SnY₂N₂ (No. 139) / GGA-PBEsol / E_f -1.32 eV atom⁻¹
Ba3Sb2O8 (R-3m), -2.4% biaxial strain in the (0001) plane / r²SCAN / V/N 17.0 A^3/atom
GaYTe₃ (No. 36) / DD-PBE0 / calculated E_gap 1.01 eV
ilmenite-type SnCaO₃, uniaxially strained by -3% along [112̄0], zero transverse strain / HSE06+BSE / refractive index at λ = 589 nm from the Bethe–Salpeter equation 1.994
ordered Cs₀.₅K₀.₂₅Rb₀.₂₅AuSe (No. 44), ε_[100] = -1%, uniaxial / HISS / calculated E_gap 2.85 eV
SnCdCu₂SSe₃ (No. 8), ε_[010] = +2%, uniaxial / HISS / calculated minimum direct energy gap 1.293 eV / strain energy per atom 2.145 meV/atom / applied uniaxial stress (σ > 0 for tension) 1.462 GPa
PtNb (No. 38), ε_[001] = +1%, uniaxial / GGA-PBEsol (remark: without LO-TO splitting) / maximum zone-center phonon frequency (no LO-TO splitting) 219 cm^-1
Zr3S4Te2 (P3m1) / vdW-DF3-opt2 / E_f -1.45 eV atom⁻¹
Ga₅CuO₈ (No. 216) / GGA-PBEsol / E_f -1.71 eV atom⁻¹
ZnTe (F-43m), +1.6% uniaxial strain along [111] / r²SCAN / cell length a 6.133 Å / calculated density 5.559 g/cm^3 / avg. NN distance rNN 2.651 Å / shortest center-to-vertex distance in the Te coordination polyhedron 2.651 Å / largest Te–ligand distance in the first coordination shell 2.669 Å / average strain perpendicular to the loading direction -0.343 % [experiment: unstrained ZnTe (F-43m): a = 6.101 Å; unstrained ZnTe (cubic, F-43m): density = 5.636 g/cm³ (single crystal, 298 K)]
Pt₂RhSc (No. 123) / OFR2 / V/N 15.2 A^3/atom
Pb₂SeBr₂ (No. 166) / r2SCAN+rVV10 / direction-averaged hole mass mh (harmonic mean) 0.527 m₀